DFT results

Al₃PAs₂ [Imm2] by PBE+D3 (remark: without LO-TO splitting) → highest-frequency Γ mode without LO–TO splitting 423 cm-1
ordered Sn₀.₅Ge₀.₂₅Si₀.₂₅ [P4̄m2], under 3 GPa pressure by PET-MAD-S 1.6 (machine-learned potential) (remark: without LO-TO splitting) → highest-frequency Γ mode without LO–TO splitting 348 cm-1